Relaxed structures from a DFT study of hexafluoroacetylacetone (enol) adsorbed on bare GaAs(110)

They can include metastable forms and reference structures, such as a clean host or a free molecule. Learned potentials proposed many of the starting structures, and made any amorphous part.

A slab (As30C5F6Ga30H2O2), relaxed in r2SCAN+rVV10 with the first 24 atoms held:
75
Lattice="11.9803 0 0 0 11.2952 0 0 0 29" pbc="T T F"
As 1.997 1.584 5
As 5.99 1.583 5.001
As 9.984 1.584 5
As 1.997 7.231 5
As 5.99 7.231 5
As 9.984 7.231 5
Ga 0 0.397 5.671
Ga 3.993 0.396 5.671
Ga 7.987 0.396 5.671
Ga 0 6.044 5.671
Ga 3.993 6.044 5.671
Ga 7.987 6.044 5.671
Ga 1.996 2.787 7.159
Ga 5.99 2.787 7.159
Ga 9.984 2.787 7.159
As 0 4.211 7.239
As 3.993 4.21 7.239
As 7.987 4.21 7.239
Ga 1.997 8.434 7.158
Ga 5.99 8.434 7.159
Ga 9.984 8.434 7.158
As 0 9.858 7.238
As 3.994 9.858 7.238
As 7.987 9.858 7.238
Ga 3.987 0.013 9.22
Ga 7.99 0.008 9.227
As 1.991 1.436 9.225
As 5.987 1.44 9.239
As 9.998 1.42 9.221
Ga 3.989 5.649 9.233
Ga 11.973 5.634 9.241
As 1.99 7.073 9.233
As 5.994 7.073 9.233
As 9.982 7.074 9.224
Ga 0.008 11.283 9.231
Ga 7.996 5.631 9.25
As 3.992 4.192 11.219
As 8.013 4.172 11.21
As 11.969 4.19 11.233
Ga 5.988 8.556 11.209
As 3.964 9.896 11.216
As 8.014 9.888 11.223
As 11.974 9.858 11.227
Ga 9.981 2.732 11.311
Ga 1.988 2.769 11.307
Ga 6.013 2.77 11.339
Ga 1.991 8.438 11.292
Ga 9.986 8.419 11.29
Ga 3.992 0.409 12.819
Ga 11.968 0.392 12.809
Ga 3.822 5.966 12.829
Ga 11.977 6.021 12.799
Ga 7.964 0.371 12.86
Ga 8.148 5.729 13.035
As 6.032 6.981 13.085
As 10.012 7.232 13.422
As 1.983 1.587 13.474
As 5.98 1.595 13.501
As 9.976 1.571 13.496
As 1.942 7.266 13.491
F 4.701 9.452 14.512
O 7.39 8.959 14.591
O 7.817 4.957 14.714
H 8.289 8.597 14.677
C 6.487 7.901 14.865
C 5.237 8.591 15.417
F 4.288 7.702 15.73
C 7.528 5.696 15.758
C 6.983 6.929 15.886
F 5.51 9.304 16.512
H 6.89 7.292 16.903
F 9.254 4.73 17.036
C 7.926 4.949 17.027
F 7.322 3.752 17.075
F 7.621 5.601 18.158

A slab (As30C5F6Ga30H2O2), relaxed in r2SCAN+rVV10 with the first 24 atoms held:
75
Lattice="11.9803 0 0 0 11.2952 0 0 0 29" pbc="T T F"
As 1.997 1.584 5
As 5.99 1.583 5.001
As 9.984 1.584 5
As 1.997 7.231 5
As 5.99 7.231 5
As 9.984 7.231 5
Ga 0 0.397 5.671
Ga 3.993 0.396 5.671
Ga 7.987 0.396 5.671
Ga 0 6.044 5.671
Ga 3.993 6.044 5.671
Ga 7.987 6.044 5.671
Ga 1.996 2.787 7.159
Ga 5.99 2.787 7.159
Ga 9.984 2.787 7.159
As 0 4.211 7.239
As 3.993 4.21 7.239
As 7.987 4.21 7.239
Ga 1.997 8.434 7.158
Ga 5.99 8.434 7.159
Ga 9.984 8.434 7.158
As 0 9.858 7.238
As 3.994 9.858 7.238
As 7.987 9.858 7.238
As 1.996 1.419 9.224
As 5.989 1.405 9.22
As 9.982 1.409 9.214
Ga 4.008 5.669 9.218
Ga 7.986 5.651 9.223
Ga 11.973 5.662 9.217
As 1.996 7.088 9.247
As 5.999 7.098 9.231
As 9.981 7.09 9.235
Ga 3.988 11.278 9.243
Ga 7.991 11.271 9.246
Ga 11.977 11.273 9.262
As 0 4.15 11.147
As 4.01 4.194 11.17
As 7.987 4.165 11.168
Ga 5.996 2.75 11.285
Ga 9.982 2.732 11.292
Ga 2.019 2.757 11.299
Ga 10.006 8.444 11.309
Ga 1.96 8.537 11.257
Ga 6 8.455 11.302
As 4 9.882 11.272
As 8.003 9.874 11.275
As 11.955 9.933 11.313
Ga 7.956 5.974 12.725
Ga 3.985 0.44 12.844
Ga 8.019 0.439 12.846
Ga 4.163 5.949 12.789
Ga 11.791 5.876 12.767
Ga 0.018 0.305 13.154
As 1.96 6.964 13.219
As 9.916 7.16 13.446
As 5.999 1.613 13.471
As 2.023 1.682 13.46
As 9.986 1.665 13.47
As 6.044 7.241 13.468
H 2.001 9.983 14.748
O 0.394 10.553 14.735
O 2.654 9.248 14.846
C 1.904 8.107 15.022
F 9.556 10.032 14.968
C 11.843 9.487 15.301
C 0.502 8.311 15.442
F 3.885 6.977 15.752
C 10.476 9.709 15.917
H 0.009 7.497 15.953
C 2.603 7.218 16.061
F 1.981 6.027 16.17
F 10.013 8.64 16.57
F 10.513 10.738 16.774
F 2.585 7.8 17.264

A slab (As30C5F6Ga30H2O2), relaxed in r2SCAN+rVV10 with the first 24 atoms held:
75
Lattice="11.9803 0 0 0 11.2952 0 0 0 29" pbc="T T F"
As 1.997 1.584 5
As 5.99 1.583 5.001
As 9.984 1.584 5
As 1.997 7.231 5
As 5.99 7.231 5
As 9.984 7.231 5
Ga 0 0.397 5.671
Ga 3.993 0.396 5.671
Ga 7.987 0.396 5.671
Ga 0 6.044 5.671
Ga 3.993 6.044 5.671
Ga 7.987 6.044 5.671
Ga 1.996 2.787 7.159
Ga 5.99 2.787 7.159
Ga 9.984 2.787 7.159
As 0 4.211 7.239
As 3.993 4.21 7.239
As 7.987 4.21 7.239
Ga 1.997 8.434 7.158
Ga 5.99 8.434 7.159
Ga 9.984 8.434 7.158
As 0 9.858 7.238
As 3.994 9.858 7.238
As 7.987 9.858 7.238
As 1.989 1.42 9.229
As 5.983 1.417 9.224
As 9.983 1.42 9.222
Ga 0.006 5.66 9.224
Ga 3.992 5.654 9.228
Ga 7.986 5.653 9.223
As 1.999 7.093 9.234
As 5.993 7.088 9.236
As 9.984 7.086 9.235
Ga 3.988 11.282 9.239
Ga 7.985 11.283 9.246
Ga 11.974 11.278 9.24
As 3.985 4.197 11.201
As 7.977 4.165 11.173
As 11.978 4.217 11.201
Ga 1.989 2.785 11.289
Ga 5.975 2.761 11.293
Ga 9.993 2.783 11.278
Ga 1.987 8.444 11.312
Ga 9.959 8.443 11.31
Ga 6.004 8.453 11.308
As 3.993 9.86 11.25
As 7.988 9.893 11.263
As 11.967 9.864 11.256
Ga 7.969 5.962 12.744
Ga 0.011 0.435 12.801
Ga 4.011 0.418 12.804
Ga 3.941 6.011 12.775
Ga 11.972 6.027 12.789
Ga 8.05 0.339 12.98
As 10.025 1.668 13.443
As 5.978 7.141 13.411
As 9.933 7.164 13.436
As 2.015 1.607 13.462
As 6.006 1.61 13.456
As 1.975 7.228 13.472
O 7.848 10.401 14.701
F 10.591 10.009 14.929
H 6.155 10.278 15.018
O 5.487 9.757 15.534
C 8.32 9.628 15.574
C 9.793 9.79 15.978
C 6.141 8.836 16.189
C 7.508 8.741 16.3
F 4.109 7.647 16.364
F 10.251 8.735 16.652
F 9.875 10.864 16.783
C 5.222 7.954 17.022
H 7.941 8.002 16.954
F 5.838 6.824 17.38
F 4.877 8.613 18.141

A slab (As30C5F6Ga30H2O2), relaxed in r2SCAN+rVV10 with the first 24 atoms held:
75
Lattice="11.9803 0 0 0 11.2952 0 0 0 29" pbc="T T F"
As 1.997 1.584 5
As 5.99 1.583 5.001
As 9.984 1.584 5
As 1.997 7.231 5
As 5.99 7.231 5
As 9.984 7.231 5
Ga 0 0.397 5.671
Ga 3.993 0.396 5.671
Ga 7.987 0.396 5.671
Ga 0 6.044 5.671
Ga 3.993 6.044 5.671
Ga 7.987 6.044 5.671
Ga 1.996 2.787 7.159
Ga 5.99 2.787 7.159
Ga 9.984 2.787 7.159
As 0 4.211 7.239
As 3.993 4.21 7.239
As 7.987 4.21 7.239
Ga 1.997 8.434 7.158
Ga 5.99 8.434 7.159
Ga 9.984 8.434 7.158
As 0 9.858 7.238
As 3.994 9.858 7.238
As 7.987 9.858 7.238
As 1.995 1.42 9.229
As 5.987 1.418 9.224
As 9.985 1.419 9.221
Ga 0.007 5.657 9.225
Ga 3.992 5.655 9.228
Ga 7.988 5.656 9.222
As 2 7.093 9.233
As 5.993 7.089 9.237
As 9.986 7.088 9.234
Ga 3.992 11.281 9.24
Ga 7.987 11.281 9.249
Ga 11.978 11.28 9.239
As 0.009 4.209 11.2
As 3.986 4.205 11.205
As 7.985 4.179 11.177
Ga 1.998 2.777 11.294
Ga 5.979 2.78 11.28
Ga 9.998 2.788 11.273
Ga 1.993 8.44 11.313
Ga 6 8.448 11.313
Ga 9.973 8.436 11.314
As 3.996 9.861 11.252
As 7.992 9.88 11.273
As 11.974 9.862 11.251
Ga 0.008 0.423 12.802
Ga 4.01 0.405 12.821
Ga 0 6.024 12.779
Ga 3.958 6.019 12.786
Ga 7.988 5.979 12.753
Ga 8.022 0.41 12.885
As 5.994 1.632 13.446
As 10.016 1.656 13.441
As 5.994 7.156 13.424
As 9.96 7.173 13.442
As 2.01 1.6 13.468
As 1.98 7.224 13.468
F 10.489 10.014 15.098
H 6.787 10.574 15.22
O 7.826 10.683 15.18
O 5.559 9.871 15.629
C 8.282 9.668 15.888
C 6.056 8.886 16.197
C 9.766 9.748 16.194
F 3.923 7.843 16.273
C 7.462 8.711 16.397
F 10.215 8.619 16.741
F 5.621 6.653 16.91
C 5.103 7.888 16.876
H 7.853 7.878 16.959
F 9.975 10.748 17.065
F 4.914 8.286 18.148

The free adsorbate (C5F6H2O2), relaxed in r2SCAN+rVV10:
15
C5F6H2O2
O 1.68 -0.742 -0.91
C 0.885 -0.918 0.021
C -0.22 -0.063 0.301
C -0.399 1.007 -0.529
O 0.372 1.29 -1.541
C -1.54 1.996 -0.364
F -2.289 1.701 0.704
F -2.327 1.979 -1.446
F -1.065 3.237 -0.215
C 1.121 -2.16 0.902
F 0.934 -3.27 0.179
F 2.372 -2.167 1.368
F 0.284 -2.201 1.95
H -0.889 -0.247 1.124
H 1.081 0.559 -1.545
